Calculated properties

Crystal  Space group  Method  Result  experiment
α-sodium trioxovanadate(V)  -  DD-RSH-CAM  theoretical Eg^dir − Eg (DD-RSH-CAM) 0.04 eV  -
HgZn8Fe3(PO4)8  P-1  r2SCANh  V/N 12 A^3/atom  -
Zr2Ta4Al7  R-3m  r2SCAN, from the Fermi surface  average Drude plasma frequency 3.09 eV  -
K2Pb2Te3  Pnma  r2SCAN+rVV10  bulk modulus B 19 GPa  -
Au2InGa2  P63/mmc  r2SCAN  ΔEf -0.3 eV atom⁻¹  -
alpha-Ti  P63/mmc  r2SCAN  elongation of the crystal's equilibrium form 1.06; equilibrium morphology flatness 1; proportion of the equilibrium particle surface occupied by the dominant facet type 28 %; mean surface energy of the equilibrium morphology 2.132 J/m2; formation energy of a 5 nm nanoparticle 0.301 eV atom⁻¹; sphericity of the Wulff shape 0.97  mean surface energy 1.7 J/m²
PbMn15O4F24  Cm  r2SCAN+U  maximum local magnetic moment 4.22 μB; Js 0.00 T; min(E_non-FM) − EFM -23 meV per magnetic atom  -
CsErZnTe3  Cmcm  r2SCAN+rVV10  mass density 5.88 g/cm3; formation energy with respect to competing phases -25 meV per atom  density 5.916 g/cm³ (orthorhombic, 153 K, calculated from X-ray cell)